{"compound": "ZrNi2P2", "space_group": "I4/mmm", "method": "optPBE-vdW", "mean atomic volume [A^3/atom]": 13.4}
{"compound": "AgPdO2", "space_group": "Pmmm", "method": "DFT-PBEsol", "mean atomic volume [A^3/atom]": 13.4}
{"compound": "HgTl2ClF", "space_group": "I-4m2", "method": "PET-MAD-S 1.6 (machine-learned potential)", "mean atomic volume [A^3/atom]": 30.5}
{"compound": "ilmenite-type zinc tin trioxide", "method": "PET-OMat-S+D3(BJ) (machine-learned potential)", "mean atomic volume [A^3/atom]": 11.7}
{"compound": "Hf3BN", "space_group": "R3m", "method": "DFT-PBEsol", "mean atomic volume [A^3/atom]": 14.8}
{"compound": "Cs2ThBrCl4I", "space_group": "I4mm", "method": "DFT-r2SCAN", "mean atomic volume [A^3/atom]": 39.2}
{"compound": "Ba2LaTaO6", "space_group": "C2/m", "method": "DFT-PBEsol", "mean atomic volume [A^3/atom]": 15.8}
{"compound": "Cd3Ir2Ag", "space_group": "P4/mmm", "method": "DFT-PBEsol", "mean atomic volume [A^3/atom]": 16.7}
{"compound": "LiMgN3O6", "space_group": "R3m", "method": "DFT-PBEsol", "mean atomic volume [A^3/atom]": 11.3}
{"compound": "ZrSiC2", "space_group": "P63mc", "method": "DFT-PBEsol", "mean atomic volume [A^3/atom]": 13.2}
{"compound": "VMnRu2", "space_group": "P4/mmm", "method": "DFT-PBEsol", "mean atomic volume [A^3/atom]": 13.0}
{"compound": "NbTa2Ge2Si4", "space_group": "C222", "method": "r2SCAN+SOC", "mean atomic volume [A^3/atom]": 15.0}